| Formula | Space group | Case | Method | Remark | Surface energy per unit area [J/m2] |
|---|---|---|---|---|---|
| GaAlAsBi(11-20) slab | R3m | 8.4 Å film | PET-OMat-S (machine-learned potential) | - | 0.34 |
| HfIrSi2(100) slab | Pmn21 | 4.0 Å film | PBE | - | 1.51 |
| Al2PAs | R3m | (11-20) surface, 5.9 Å film | PBE | - | 0.86 |
| V2MnFe(110) slab | P4/mmm | 6.0 Å film | LDA | doubtful: it includes the strain energy of another functional's geometry | 3.41 |
| ordered CdS0.5Se0.5(010) slab | Pmc21 | 7.3 Å film | PET-OMat-S (machine-learned potential) | - | 0.25 |
| zinc-blende GaN(110) slab | - | 8.0 Å film | PET-OMat-S (machine-learned potential) | - | 1.75 |
| ordered AlP0.5Sb0.5(11-20) slab | P3m1 | 6.1 Å film | PBEsol | - | 0.64 |
| cubic Ag2O | Pn-3m | (111) surface, 5.4 Å film | MACE-MPA-0+D3(BJ) (machine-learned potential) | - | 0.76 |
| rock-salt BaO(001) slab | Fm-3m | 16.8 Å film | PET-MAD-S 1.6 (machine-learned potential) | - | 0.44 |
| Mg5Zn2O7(001) slab | C2/m | 13.2 Å film | PBE+D3 | doubtful: it includes the strain energy of another functional's geometry | 1.80 |
| Y2In(10-10) slab | P63/mmc | 9.2 Å film | PET-OMat-S (machine-learned potential) | - | 1.01 |
| W2Mo5(001) slab | C2/m | 5.2 Å film | EAM (force field) | - | 2.84 |
| NiFe | Pmmn | (100) surface, 3.8 Å film | LDA | - | 3.33 |
| MnHgSSe | P3m1 | (11-20) surface, 8.3 Å film | SevenNet-0 (machine-learned potential) | - | 0.26 |
| TiMoC(11-20) slab | P3m1 | 4.5 Å film | LDA | doubtful: it includes the strain energy of another functional's geometry | 3.39 |
| SnPb2SiCGe3(010) slab | Amm2 | 16.6 Å film | PBE | doubtful: it includes the strain energy of another functional's geometry | 0.70 |
| Ti2Ni2GeSi(100) slab | Pmn21 | 3.7 Å film | PBE | - | 1.96 |
| ZrN(10-10) slab | P63/mmc | 5.5 Å film | WC | - | 2.41 |
| PdNi(10-10) slab | R-3m | 3.9 Å film | EAM (force field) | - | 1.79 |
| ThPd2Si2(100) slab | I4/mmm | 4.2 Å film | PBEsol | - | 1.78 |
| CoNiGe2(010) slab | Pmc21 | 5.9 Å film | PET-OMAD-S (machine-learned potential) | - | 2.11 |
| AgCrTe2(11-20) slab | P-3m1 | 8.3 Å film | PBEsol | - | 0.52 |
| TiW(100) slab | Cmmm | 4.7 Å film | EAM (force field) | - | 2.26 |
| CoNiAl2(100) slab | Pmma | 4.0 Å film | BLYP | doubtful: it includes the strain energy of another functional's geometry | 1.33 |